Calculated properties

1. Sn_6 supported on hydroxylated α-Al2O3 (0001) with 15.3 bridging OH/nm², lowest-energy isomer identified, without surface reaction: rev-vdW-DF2 (remark: the same calculation in r2SCAN+rVV10 missed its lab check; may include a change of the surface itself) energy to detach one atom as an isolated adatom 2.27 eV